HSE06 gives a ruthenium dopant on a germanium site in rutile germanium(IV) oxide (P42/mnm) (charge 0, spin 1, about D2h symmetry, nucleus: Ru with 6 O at 1.95 Å, part of the defect and with the most spin) (remark: transition-metal guests' couplings missed their lab check; the orbital term is left out, and may be large) an isotropic HFCC of ¹⁰¹Ru of 79.1 MHz and a ¹⁰¹Ru anisotropic hyperfine constant b (A∥ = a + 2b) of -18.9 MHz.
HSE06 predicts that a ruthenium dopant on a silicon site in 4H-carborundum (P63mc) (4H polytype, charge -1, spin 1/2, on the hexagonal site of Si, about Cs symmetry, nucleus: Ru with 4 C at 2.00 to 2.07 Å, part of the defect and with the most spin) (remark: transition-metal guests' couplings missed their lab check; the orbital term is left out, and may be large) has an isotropic HFCC of ¹⁰¹Ru of 24.1 MHz and a ¹⁰¹Ru anisotropic hyperfine constant b (A∥ = a + 2b) of -29.6 MHz.